Simulation summary

| Formula | Space group | System | Method | Result |
|---|---|---|---|---|
| CoPtGe₂ | Pmn2₁ | (1 0 0) face, 7.2 Å film | revPBE | E_vac − EF 4.49 eV |
| ordered GaSe₀.₅S₀.₅ | Cm | - | PBE+D3(BJ) | V/N 23.0 Å³/atom |